Within GGA-PBEsol, ordered Hf0.5Zr0.25Ti0.25O2 (C222, orthorhombic) (+2.4% biaxial strain in the (001) plane) is found to have a longest distance from Zr to its first shell of neighbours of 2.114 Å and a strain normal to the (001) plane of -2.933 %.